First-principles data

compound, symmetry, functional, remark, excess enthalpy over a mechanical mixture of Cc In2Te5 and Cc Ga2Te5 [meV per atom]
ordered In1.5Ga0.5Te5, Cm, revPBE0, doubtful: it includes the strain energy of another functional's geometry, 5.570
InGa3Te10, Cm, PET-MAD-S 1.6+D3(BJ) (machine-learned potential), doubtful, 5.148